Computed values

Task: estimate the r2SCAN meta-GGA result for the (110) surface of tetragonal La2H5 (I41/amd) (slab thickness = 7.8 Å).
Answer: workfunction 1.66 eV

Q: What does HSE06 hybrid DFT give for triclinic Ni2Cu3FePd (P1)?
A: The average DOS within approximately ±0.4 eV of the Fermi level is 0.294 states/eV per atom, the degree of spin polarisation around EF is -24.20 % and the maximum local spin moment is 3.417 μ_B.

Task: estimate the rVV10 result for the point defect Sb_Os in orthorhombic osmium tetrachloride (Cmmm) (substituted fraction x = 1/6).
Answer: maximum local spin moment 1.240 μ_B

Q: What does MACE-MPA-0 (machine-learned potential) give for a neutral Rh-on-Co antisite in RhCo2 (Fd-3m) (24-atom cell, Co-rich)?
A: The defect formation enthalpy ΔHf is 0.56 eV.

Task: estimate the DFT (PBEsol) result for La2CuSi (R3m).
Answer: average DOS within approximately ±0.4 eV of the Fermi level 0.652 states/eV per atom

Q: What does HSE06 hybrid DFT give for the (010) surface of monoclinic RhRu5 (Cm) (slab thickness = 4.0 Å)?
A: The theoretical band-gap energy is 0.00 eV.

Task: estimate the HSE06 hybrid DFT result for monoclinic InAgS2O8 (C2/m).
Answer: formation energy per atom -1.44 eV/atom

Task: estimate the DFT (PBEsol) result for Cl substituting for S (next to 2 Ba, 3 K and 1 Th) in K2BaThS4 (P2/m) (1 in 16) (remark: doubtful: the moment doesn't fit the electron count, so bands are partly filled on this k-mesh).
Answer: total spin moment per cell 0.642 μ_B and maximum local spin moment 0.045 μ_B

Q: What does DFT (PBEsol) give for the neutral point defect V_Ni in tetragonal NiPd6Ti (P4/mmm) (supercell size: 32 atoms) (remark: doubtful)?
A: The mean radial displacement of the defect's first coordination shell (positive outward) is 0.001 angstrom and the largest atomic shift in the host crystal is 0.037 angstrom.

Task: estimate the WC result for a neutral Te vacancy (site 2 of 2) in Y6Sb2AsTe3 (P-1) (36-atom cell).
Answer: average DOS within approximately ±0.4 eV of the Fermi level 0.408 states/eV per atom

Q: What does r2SCAN+D4 give for Se substituting for P (site 3 of 4) in InGa7P8 (Amm2) (1 in 16)?
A: The substitutional energy is 0.91 eV.

Task: estimate the HSE06 hybrid DFT result for rhombohedral Cu2V6TiTa3 (R3m).
Answer: average DOS within approximately ±0.4 eV of the Fermi level 0.827 states/eV per atom and mixing energy relative to Ti2V3Cu and Ta2V3Cu in the R-3m structure 3.798 meV per atom